First-principles data

Formula  Space group  System  Theory  Remark  Result
wurtzite AlN  P63mc, hexagonal  substitutional rhenium impurity at the aluminum site, net spin 4 μB at charge 0 and 5 μB at charge -1, in a metastable form at charge 0  HSE06 hybrid DFT  such barriers missed their lab check, and real ones can be far lower  classical electron capture barrier at charge 0 from the configuration coordinate diagram 0.14 eV; Marcus activation energy for electron capture by the defect in charge state 0 0.15 eV
rutile GeO2  P42/mnm  N on O's site, net spin 0 μB at charge +5 and 1 μB at charge +4, in a metastable form at charge +4  DD-r2SCAN  it has rearranged away from the named sites; the same atoms are lower as another defect; an unsure charge correction; such barriers missed their lab check, and real ones can be far lower  classical hole-capture energy barrier from the crossing of the configuration-coordinate curves, initial charge +4 0.43 eV
β-Ga2O3  C2/m, monoclinic  pair made of a substitutional calcium impurity at the gallium site and an oxygen-site vacancy, on the Ga site with 4 O neighbours at a mean 1.84 Å and the O site with 3 Ga neighbours at a mean 1.91 Å, net spin 2 μB at charge +3 and 1 μB at charge +2  HISS  from an extrapolated curve; such barriers missed their lab check, and real ones can be far lower  classical electron capture barrier at charge +3 from the configuration coordinate diagram 1.36 eV
cassiterite (SnO2)  -  substitutional osmium impurity at the tin site, net spin 2 μB at charge +2 and 3 μB at charge +1, in a metastable form at charge +2  DD-r2SCAN  such barriers missed their lab check, and real ones can be far lower  classical electron capture barrier at charge +2 from the configuration coordinate diagram 0.97 eV; Marcus activation energy for electron capture by the defect in charge state +2 1.18 eV; non-radiative hole-capture barrier by Marcus theory, starting from charge state +1 0.01 eV
anatase (TiO2)  -  substitutional nickel impurity at the titanium site, net spin 0 μB at charge 0 and 1 μB at charge -1  r2SCAN meta-GGA  the same atoms are lower as another defect; such barriers missed their lab check, and real ones can be far lower  classical electron capture barrier at charge 0 from the configuration coordinate diagram 0.18 eV; Marcus activation energy for electron capture by the defect in charge state 0 0.20 eV
low quartz (SiO2)  -  pair made of a substitutional zirconium impurity at the silicon site and an oxygen-site vacancy, net spin 0 μB at charge 0 and 1 μB at charge -1  HSE06 hybrid DFT  such barriers missed their lab check, and real ones can be far lower  classical electron capture barrier at charge 0 from the configuration coordinate diagram 0.00 eV; Marcus activation energy for electron capture by the defect in charge state 0 0.00 eV
β-Si3N4  -  pair made of a substitutional oxygen impurity at the nitrogen site and a nitrogen-site vacancy, on the N site with 3 Si neighbours at a mean 1.73 Å and the N site with 3 Si neighbours at a mean 1.74 Å, net spin 1 μB at charge +1 and 0 μB at charge 0  r2SCAN meta-GGA  one charge is never the lowest (negative U); such barriers missed their lab check, and real ones can be far lower  classical electron capture barrier at charge +1 from the configuration coordinate diagram 1.80 eV; Marcus activation energy for electron capture by the defect in charge state +1 1.96 eV; non-radiative hole-capture barrier by Marcus theory, starting from charge state 0 0.01 eV
sinoite (Si2N2O)  -  oxygen-on-nitrogen antisite defect, net spin 0 μB at charge +1 and 1 μB at charge 0  HISS  one charge is never the lowest (negative U); one vibration describes it poorly; from an extrapolated curve; such barriers missed their lab check, and real ones can be far lower  classical electron capture barrier at charge +1 from the configuration coordinate diagram 0.26 eV; Marcus activation energy for electron capture by the defect in charge state +1 0.08 eV; non-radiative hole-capture barrier by Marcus theory, starting from charge state 0 0.32 eV
diamond-cubic Ge  Fd-3m, cubic  pair made of phosphorus at a substitutional site and antimony at a substitutional site, net spin 1 μB at charge +1 and 0 μB at charge 0  DD-r2SCAN  one charge is never the lowest (negative U); it has rearranged away from the named sites; the pair isn't bound at some charges; one vibration describes it poorly; such barriers missed their lab check, and real ones can be far lower  classical hole-capture energy barrier from the crossing of the configuration-coordinate curves, initial charge 0 0.08 eV
diamond cubic Si  -  technetium at a substitutional site, net spin 2 μB at charge +1 and 1 μB at charge 0  HSE06 hybrid DFT  such barriers missed their lab check, and real ones can be far lower  classical hole-capture energy barrier from the crossing of the configuration-coordinate curves, initial charge 0 0.01 eV; non-radiative hole-capture barrier by Marcus theory, starting from charge state 0 0.01 eV
zinc-blende AlAs  F-43m, cubic  arsenic-site vacancy, net spin 1 μB at charge +2 and 0 μB at charge +1  DD-r2SCAN  one charge is never the lowest (negative U); such barriers missed their lab check, and real ones can be far lower  classical hole-capture energy barrier from the crossing of the configuration-coordinate curves, initial charge +1 0.04 eV; non-radiative hole-capture barrier by Marcus theory, starting from charge state +1 0.03 eV
alpha-Al2O3  -  aluminum self-interstitial, net spin 1 μB at charge 0 and 0 μB at charge -1, in a metastable form at charge -1  HSE06 hybrid DFT  a lower electronic state was found; such barriers missed their lab check, and real ones can be far lower  classical electron capture barrier at charge 0 from the configuration coordinate diagram 0.14 eV; Marcus activation energy for electron capture by the defect in charge state 0 0.11 eV